Computed values

Compound, Case, Functional, Remark, Result
gas-phase insertion reaction of SiCl2 with AlF3 giving Al(SiCl2F)F2, -, PW6B95-D3(BJ)//ωB97X-D3(BJ), -, ΔH of reaction at 298 K -106.5 kJ/mol
gas-phase reaction WCl5 + Si(NH2)4 → W(NH2)Cl4 + SiCl(NH2)3, second reactant: a molecular model of an amino group; surface modeled: silicon nitride, CCSD(T)//ωB97X-D3(BJ), not checked against measurements; strong spin-orbit coupling is left out, ΔH of reaction at 298 K -68.4 kJ/mol
the gas-phase oxidative addition Ir(acac)(CO)2 + Si2H6 → Ir(SiH3)2(acac)(CO)2, acac: acetylacetonate, ωB97M-V//ωB97X-D3(BJ), this method missed its lab check on transition metals' reaction enthalpies, ΔH of reaction at 298 K -80.2 kJ/mol; reaction free energy ΔG at 100 °C and 1 bar -22.2 kJ/mol; reaction free energy ΔG at 200 °C and 1 bar -5.9 kJ/mol; reaction free energy ΔG at 300 °C and 1 bar 10.3 kJ/mol; reaction free energy ΔG at 400 °C and 1 bar 26.5 kJ/mol
gas-phase reaction LaF3 + H2O → LaF2(OH) + HF, -, r2SCAN-D4//PBE0-D3(BJ), not checked against measurements, enthalpy change of the reaction at 298 K 65.3 kJ/mol